With r2SCAN on r2SCAN+rVV10 geometries, we obtain for a C atom (in a molecule with no bond to the surface; bonded to 3 H and C) of intact adsorbed BuOH on α-cristobalite SiO2(101) slab with single (Q3) silanols at a coverage of 4.9 nm⁻² (0.61 nm⁻² coverage) a Bader effective charge of carbon in the ground state of -0.03 e, a q_Bader(C) with the core hole (hole charge included) of -1.12 e and a number of electrons gained by the adsorbate on core-hole formation from Bader analysis, which overestimates the charge transfer of 0.04. Calculations on a C atom (bonded to H and 2 C; one of 5 alike) of intact adsorbed PhSH on Ru(0001) with a quarter monolayer of atomic oxygen adsorbed at hcp hollows in a (2×2) arrangement (0.99 nm⁻² coverage) with r2SCAN on r2SCAN+rVV10 geometries (remark: at best metastable, as a reacted form is lower) yield a Bader effective charge of carbon in the ground state of 0.01 e, a q_Bader(C) with the core hole (hole charge included) of -1.25 e, a number of electrons gained by the adsorbate on core-hole formation from Bader analysis, which overestimates the charge transfer of 0.62 and a max–min spread in initial-state C 1s chemical shifts among like atoms of 0.18 eV. Calculations on a C atom (in CH3In; bonded to 3 H and In) of reacted InMe3 (split into CH3In (on Mo) and 2 × CH3 (on Mo)) on p(2×1)-O/Mo(110) (0.5 ML, threefold hollow) (0.89 nm⁻² coverage) with r2SCAN on r2SCAN+rVV10 geometries (remark: other products may be lower) yield a Bader effective charge of carbon in the ground state of -0.42 e, a q_Bader(C) with the core hole (hole charge included) of -1.20 e and a number of electrons gained by the adsorbate on core-hole formation from Bader analysis, which overestimates the charge transfer of 0.74. With r2SCAN on r2SCAN+rVV10 geometries, we obtain for a C atom (bonded to H and 2 N; C-N 1.33 to 1.34 Å) of intact adsorbed 1,2,4-triazole on amorphous HfO2 with 6.7 OH groups/nm² (0.84 nm⁻² coverage) (remark: one small patch, and a learned potential made the glass; less sure, as electrons probably drifted into a level that the hole pulls down) a q_Bader(C) with the core hole (hole charge included) of -0.21 e and a number of electrons gained by the adsorbate on core-hole formation from Bader analysis, which overestimates the charge transfer of 0.17. Calculations on a C atom (in C8H24N4Ta; bonded to 3 H and N; one of 8 alike) of the adsorbed product of the step O-H* + Ta(NMe2)5 → O-Ta(NMe2)4* + HNMe2 on hydroxylated α-Al2O3(0001) (15.3 bridging OH/nm²) (0.73 nm⁻² coverage) with r2SCAN on r2SCAN+rVV10 geometries (remark: the product may have lower forms) yield a Bader effective charge of carbon in the ground state of 0.35 e, a q_Bader(C) with the core hole (hole charge included) of -0.77 e, a number of electrons gained by the adsorbate on core-hole formation from Bader analysis, which overestimates the charge transfer of 0.12 and a max–min spread in initial-state C 1s chemical shifts among like atoms of 0.74 eV.